DFT results

* Fe3Mn2Pt4Cu3 intermetallic (space group P2/m): HSE06 (remark: doubtful: it includes the strain energy of another functional's geometry) formation energy -0.29 eV/atom
* copper chromium tin selenide CuCrSnSe4 (space group Imma): PBEsol volume 21.5 Å³/atom
* Mn2CoAl3 (space group P4/mmm), +3% biaxial strain in the (001) plane: r2SCAN-L magnetic moment 0.60 μB/atom
* platinum molybdenum oxide PtMoO4 (space group P21212): PBEsol+DMFT largest lasting moment of a d shell in the paramagnet 0.963 μB, largest instantaneous moment of a d shell 1.828 μB, mass enhancement of the quasiparticles 2.345